With rev-vdW-DF2//r²SCAN+rVV10, we obtain for the reaction SiH2CH3* + H* → SiH2* + CH4(g) (elimination from an adsorbed fragment; the group's CH3 leaves with the other site's H) at the two atoms of one dimer (Ge-SiH2CH3 and Ge-H) on otherwise H-covered Si(001)-2×1 (2.36 nm² cell) (remark: not checked against measurements; the path's product lies well above the lowest) an Eb,rev referenced to the adsorbed products of 0.94 eV. With r²SCAN+rVV10, we obtain for initially bare monoclinic ZrO2(-111), after adsorbing 1.5 HCl per nm² (1.33 nm² cell) (remark: from a provisional projection) a Cl-Zr ICOHP (avg.), added Cl attached to 1 Zr of -3.26 eV and an ICOBI-derived mean bond order of Cl–Zr bonds formed by added Cl having 1 Zr in the first coordination shell of 0.52. Calculations on gaseous SbO (name: antimony monoxide) with binary-encounter-Bethe (BEB) theory on Hartree-Fock orbitals with an ωB97M-V threshold (remark: not checked against measurements) yield a peak total electron-impact ionisation cross-section of 5.63 Å² and an electron kinetic energy at the ionisation cross-section peak (E_peak) of 63 eV. Calculations on the reaction Ru(dmbd)(CO)3* → Ru(CO)3* + dmbd* on Ru(0001) (dmbd: 2,3-dimethylbutadiene) with harmonic transition-state theory on RPBE//rev-vdW-DF2 (remark: a ligand is bound by another atom than usual; the path may rise further; only an estimate, as no saddle converged) yield a 200 °C forward rate constant, log10(k/s⁻¹) of 1.9, a 300 °C forward rate constant, log10(k/s⁻¹) of 4.0 and a 400 °C forward rate constant, log10(k/s⁻¹) of 5.4. With HSE06, we obtain for interstitial H near the SiO2/GaN interfaces on both polar faces (4.8 Å from interface 2 toward the GaN bulk, N-polar GaN(000-1) in contact with SiO2, +1 charge state bonded to 1 N, -1 charge state bonded to 3 Ga) (remark: one site in one model) a M_tot (spin) for charge state -1 of 0.00 μ_B, a H–Ga bond length, the shortest bond of the H atom, in charge state -1 of 1.776 Å and an intrinsic atomic orbital charge, H atom, q = -1 of -0.24 e. Calculations on an In atom (bonded to 5 O; 2.66 Å from the defect) at interstitial H (charge +1; as a hydroxyl; nearest metals In at 2.6 Å, In at 2.7 Å, Ga at 2.8 Å, In at 2.8 Å and Ga at 2.9 Å) in amorphous In-Ga oxide (In:Ga = 1:1) with LAK on r²SCAN geometries (remark: such values missed their lab check, which had only other elements; a learned potential made the glass) yield a ¹¹⁵In nuclear quadrupole coupling constant (C_Q) of 264 MHz. With r²SCAN ΔSCF, we obtain for an As vacancy (V_{As}) in zincblende AlAs in #216 (charge +1, atom: Al with 3 As at 2.46 Å, 2.4 Å from the defect) (remark: such values missed their lab check, which had only other elements) an Al 2p core-level shift (CLS) referenced to the ideal bulk crystal of 0.42 eV, an Al 2p BE shift due to initial-state effects, relative to the perfect lattice of 0.79 eV and a final-state term of the Al 2p CLS (referenced to the defect-free bulk) of -0.37 eV. Calculations on H2PO4⁻-mediated hydrolysis of the Si–O linkage in the SiO2 model compound SiF3-OSiH3 under aqueous conditions (with 3 extra explicit water molecules and 1 M etchant, via an associative route) with PBE0-D3(BJ)/SMD//B3LYP-D4 (remark: this method missed its lab check) yield a ΔGPC relative to isolated reactants (T = 25 °C) of -0.1 kJ mol⁻¹. With r²SCAN+rVV10, we obtain for Nd-doped, O-deficient tetragonal ZrO2 (P42/nmc) with Nd on 18.8% of cation sites and compensating vacancies on 4.69% of O sites (fully relaxed, single Zr26Nd6O61 SQS) (remark: not checked against measurements; the tetragonal cell is distorted, and is tetragonal only on average; nearer to cubic than to tetragonal) an average high-frequency dielectric constant ε∞ of 4.92. Calculations on O adlayer on the Si-terminated NiSi2(111) surface (slab area 1.15 × 10⁻¹⁴ cm² per cell) with RPBE//rev-vdW-DF2 (remark: not checked against measurements; lies above a mixture of thinner and denser layers in rev-vdW-DF2) yield an average formation energy per adsorbate at a coverage of 2.6 nm⁻², relative to gas-phase O2 of -2.23 eV. With transition-state theory on optB88-vdW//r²SCAN+rVV10, we obtain for the reaction [C6H6N]* + HfCp(NMe2)3 → NMe2* + [C6H6N]Hf(C5H5)(NMe2)2 (HfCp(NMe2)3 = (cyclopentadienyl)tris(dimethylamido)hafnium) at a full inhibitor layer of aniline (bound by aniline + OH* → C6H6N* + H2O; 4.2 per nm²) on amorphous HfO2 with 6.7 OH per nm² (1.19 nm² cell, gas at 10 Pa) (remark: not checked against measurements; from a constrained structure, not a true saddle; one patch of a glass that a learned potential made; the final products' energy is unknown; with estimated vibrations) a log10 of the net rate per site in s⁻¹ at 150 °C, ignoring competing reactions of -38.2, a log10 of the net rate per site in s⁻¹ at 250 °C, ignoring competing reactions of -32.3 and a log10 of the net rate per site in s⁻¹ at 350 °C, ignoring competing reactions of -28.3. With r²SCAN+rVV10 on rescaled rev-vdW-DF2 geometries, we obtain for hydrogen outdiffusion at the copper (110) surface (1.8 H nm⁻², initial state: lowest-energy site 2.15–4.3 Å deep, final state: lowest-energy site ≤ 2.15 Å deep) an overall activation energy (no ZPE) of 0.37 eV. Calculations on randomly distributed C_Si substitutional defects in cobalt silicide (CoSi) in #198 (6% of Si sites, equivalent to 3.1 per 100 total lattice sites) with r²SCAN on PBEsol geometries yield a density of states at the Fermi level of 0.20 states/(eV atom). With HSE06//r²SCAN+rVV10, we obtain for the removal of one surface atom as SiF4(g) on rearranged form of amorphous Si3N4 with F and NH, after replacing 1.7 N per nm² by 3 F each (1.16 nm² cell) (remark: not checked against measurements; a rebuilt layer, which a real surface needn't reach; an upper bound; one patch of a glass that a learned potential made) an E_removal (easiest site found, any ligands from the surface) of 4.60 eV. With scalar-relativistic MP2, we obtain for a pair of neutral N and Na atoms in vacuum (lowest potential curve found, separated-atom asymptote set to zero) (remark: not checked against measurements) an interaction energy at a separation of 0.07 Å of 10038.1 eV, an interaction energy at a separation of 0.1 Å of 5971.3 eV, an interaction energy at a separation of 0.125 Å of 4188.0 eV, an interaction energy at a separation of 0.15 Å of 3081.2 eV, an interaction energy at a separation of 0.2 Å of 1859.4 eV and an interaction energy at a separation of 0.25 Å of 1230.1 eV. Calculations on Cu migration by the vacancy mechanism in NiAl in Pm-3m (on Ni's site, paired with a vacancy of Ni) with RPBE on r²SCAN geometries (remark: the same calculation in r2SCAN missed its lab check; an upper bound) yield a Q at fixed vacancy concentration of 2.42 eV.